* IrNi (P-6m2, no. 187): r²SCAN net magnetization 0.73 T, Fermi-level spin polarization -59 %
* RuNi₈Se₈ (Fm-3m, no. 225): r²SCAN stiffness coefficient c11 199 GPa, stiffness coefficient c12 73.0 GPa, stiffness coefficient c44 45.0 GPa
* AlAu₂Hf₃ (Fd-3m, no. 227): r²SCAN stiffness coefficient c11 199 GPa, stiffness coefficient c12 115 GPa, stiffness coefficient c44 58.3 GPa
* Tl3GdBr6 (P21/c): r2SCAN+rVV10 net magnetic moment μ 0.70 μ_B/atom
* RbCe(SO₄)₂·H₂O (P2₁/c, no. 14): r2SCAN+U stiffness coefficient c46 5.0 GPa
* UMnTlS₃ (Cmcm, no. 63): r²SCAN density of electronic states at εF 0.22 per eV per atom
* Ir₈Ni (I4/mmm, no. 139): r²SCAN closest Ir–Ir contact distance 2.69 Å, nearest-neighbour Ni–Ir distance 2.69 Å
* Sn₃In₂Sr₂ (C2/m, no. 12): r²SCAN stiffness coefficient c11 58.1 GPa, stiffness coefficient c12 30.2 GPa, stiffness coefficient c13 18.4 GPa, stiffness coefficient c22 71.2 GPa, stiffness coefficient c23 27.2 GPa, stiffness coefficient c33 80.2 GPa
* TmSc₃B₄O₁₂ (P-1, no. 2): r²SCAN nearest-neighbour B–O distance 1.37 Å, nearest-neighbour Sc–O distance 2.09 Å, nearest-neighbour Tm–O distance 2.22 Å
* AuSrF₄ (I4/mcm, no. 140): r²SCAN m*_DOS (electrons) 26 m_0, effective density of states in the conduction band at room temperature 3.3e+21 per cm³, gap to the next-higher conduction band in the same spin channel 0.00 eV, hole eff. mass 41 m_0, mh* (DOS) 22 m_0, Nv at room temperature 2.6e+21 per cm³
* YS₂H (P2₁/m, no. 11): r²SCAN energy above the convex hull 7 meV per atom, cohesive energy Ec 4.65 eV/atom, theoretical density 3.33 g/cm³
* MoBaON₂ (C222₁, no. 20): r²SCAN hole effective mass along the b axis 1.5 m_0, a-axis hole effective mass 2.0 m_0, c-axis hole effective mass 2.9 m_0